Simulation summary

- Au8Ag2InGa [C2/m]: PET-MAD-S 1.6 (machine-learned potential) bulk elastic modulus 103 GPa
- TaW3S2Se6 [P3m1]: sX-LDA mean density of states in a window of roughly ±0.4 eV centred on EF 0.174 states/eV per atom
- Ni2PtAgCu4 [Pmm2]: DFT-HSE06 mean density of states in a window of roughly ±0.4 eV centred on EF 0.411 states/eV per atom, ΔH_mix relative to Ni3AgCu4 (Pmm2) and Pt3AgCu4 (Pmm2) 67.68 meV/atom
- Cd5HgS4Se2 [P3m1]: DFT-r2SCAN lattice parameter a 4.228 Å, unit cell dimension c 20.65 Å